Calculations on γ′-GaNi₃ with LDA (remark: the magnetic order is undecided) yield a net magnetic moment μ of 0.15 μ_B/atom. When GaNi3 (Pm-3m) is measured, the saturation moment per atom is 0.122 μB (doped with 1 at.% Fe; printed per Fe atom, magnetization).

With r²SCAN+rVV10, we obtain for ReBr2Cl2 (Fdd2) a net magnetic moment μ of 0.00 μ_B/atom.

Calculations on Ir₂SbAsTe₂ (P2₁, no. 4) with r²SCAN+rVV10 yield a net magnetic moment μ of 0.00 μ_B/atom.

With r²SCAN+rVV10, we obtain for CoRbCl₃ (Pm3̄m, no. 221) a net magnetic moment μ of 0.00 μ_B/atom.